Calculated properties

An O atom (bonded to 1 In, 1 Ga and 2 Zn; 3.68 Å from the defect) at an O vacancy holding one H (charge +1; as H on metal; the missing O was bonded to 2 In and 1 Zn; nearest metals In at 2.1 Å, In at 2.1 Å, Zn at 2.3 Å, Ga at 2.9 Å and Zn at 3.1 Å) in amorphous InGaZnO$_{4}$ (a-InGaZnO$_{4}$) was studied in r²SCAN (remark: not checked against measurements; a learned potential made the glass; the structure isn't a minimum in HSE06; without the cell's charged background, about 0.2 eV higher per unit of positive charge; with the core hole its sign may differ), where its initial-state O 1s core-level shift (CLS) from the mean O binding energy in the defect-free film equals -0.38 eV and its initial-state O 1s core-level shift (CLS) from the same atom's binding energy in the pristine structure equals 0.11 eV.